Calculated properties

Within DFT-HSE06, the Y-Zr pair (Y(Hf)–Zr(Hf)) in ferroelectric orthorhombic HfO2 (charge +1, spin 1, about C1 symmetry, nucleus: Hf with 7 O at 2.02 to 2.18 Å, 2.18 Å from the atom with the most spin) (remark: the electron may be partly the host's own) is found to have a net spin within the atom's Voronoi cell of -0.025 electrons, a N_s↑ − N_s↓ in the atom's PAW sphere of -0.001 electrons, a p contribution to the site's PAW-sphere spin magnetisation of -0.001 electrons and an atomic d spin population ρ_d (PAW sphere) of -0.023 electrons.